Simulation summary

As measured, B2Hf (P6/mmm) at ambient pressure has a band gap of 0 eV (a metal, no gap). Calculations on AlB2-type B2Hf (P6/mmm) (12 GPa) with MS2 yield a calculated bandgap energy of 0.0 eV.